Calculations on an ultrathin sheet of WSSe (two layers, parallel, S over W) with PBE+D3(BJ) (remark: doubtful) yield an IP of 4.3 eV.
Calculations on an ultrathin sheet of MoS2 (two layers, parallel, S over a hollow) with HSEsol (remark: doubtful) yield an IP of 5.8 eV.
With rSCAN, we obtain for an ultrathin sheet of HfSe2 an IP of 6.7 eV.
With PBE+D3(BJ), we obtain for an ultrathin sheet of MgI2 (two layers, parallel, I over a deeper I) an IP of 6.3 eV.
With LDA, we obtain for an ultrathin sheet of WTe2 (two layers, parallel, Te over Te) an IP of 4.2 eV.
Calculations on a sheet of Bi2Se2Te with r2SCAN yield an IP of 6.2 eV.
With r2SCAN, we obtain for an ultrathin sheet of GaSe (two layers, turned 180°, Se over Se) an IP of 5.9 eV.
Calculations on an ultrathin sheet of InGaSe2 with PBEsol+D3(BJ) (remark: doubtful) yield an IP of 5.7 eV.
Calculations on an ultrathin sheet of InTe with HSE06 yield an IP of 5.9 eV.
Calculations on an ultrathin sheet of SnBiSbS4 with LDA (remark: doubtful) yield an IP of 6.0 eV.
With r2SCAN+rVV10, we obtain for an ultrathin sheet of Bi2Te3 an IP of 5.7 eV.
Calculations on an ultrathin sheet of WS2 (two layers, parallel, S over S) with LDA yield an IP of 5.8 eV.
With PBEsol+D3(BJ), we obtain for a sheet of BiSbTe3 (two layers, parallel, Te over Te) an IP of 4.9 eV.
With PBE+D3(BJ), we obtain for an ultrathin sheet of ScBiSe2Te (two layers, turned 180°, Te over a deeper Se) (remark: doubtful) an IP of 3.9 eV.
With RPBE+D3, we obtain for an ultrathin sheet of CdInAlS4 (two layers, parallel, S over S) (remark: doubtful) an IP of 5.0 eV.
Calculations on a sheet of SnS2 (two layers, turned 180°, S over S) with HSE06@PBE yield an IP of 7.3 eV.
Calculations on an ultrathin sheet of Ga2TeSe with PBE+D3(BJ) (remark: doubtful) yield an IP of 5.1 eV.
Calculations on a sheet of SnSSe (two layers, turned 180°, S over Se) with r2SCAN+D3(BJ) (remark: doubtful) yield an IP of 6.0 eV.